LDA run on Sn3Pb3O8 (Pm) (remark: doubtful: it includes the strain energy of another functional's geometry) finished: formation enthalpy = -1.29 eV/atom
r²SCAN run on Ga2SiGeO6 (P31m) finished: formation enthalpy = -2.09 eV/atom
r2SCAN+D3(BJ) run on Ge3SSe5 (P31m) finished: formation enthalpy = -0.20 eV/atom
GGA-PBEsol run on SrCaTe4 (P4/nbm) finished: formation enthalpy = -1.10 eV/atom
rVV10 run on HfNbSe3Te (Pm) finished: formation enthalpy = -0.87 eV/atom
PET-OMat-S (machine-learned potential) run on EuZn2 (Imma) finished: formation enthalpy = -0.33 eV/atom
PET-OMat-S (machine-learned potential) run on Ta5Sn (Cmmm) finished: formation enthalpy = -0.02 eV/atom
r²SCAN run on Al4Ga2AsP5 (P1) finished: formation enthalpy = -0.64 eV/atom
MACE-MPA-0 (machine-learned potential) run on Sc4HfNi5 (P4/mmm) finished: formation enthalpy = -0.49 eV/atom
SevenNet-l3i5 (machine-learned potential) run on Ag2CuSbTe4 (I-42m) finished: formation enthalpy = -0.07 eV/atom
GGA-PBEsol run on Ga7N3Sb3As (P1) finished: formation enthalpy = -0.08 eV/atom
MACE-MPA-0+D3(BJ) (machine-learned potential) run on GeSbSe (C2/m) finished: formation enthalpy = -0.08 eV/atom
r²SCAN run on Ti3Pd2 (P4/mmm) finished: formation enthalpy = -0.45 eV/atom
HSE06 run on ZrGeO4 (P4/nbm) finished: formation enthalpy = -2.62 eV/atom
MACE-MPA-0 (machine-learned potential) run on RbMnP (P4/nmm) finished: formation enthalpy = -0.44 eV/atom
mBEEF run on SrMo3W3S8 (P1) (remark: doubtful: it includes the strain energy of another functional's geometry) finished: formation enthalpy = -0.84 eV/atom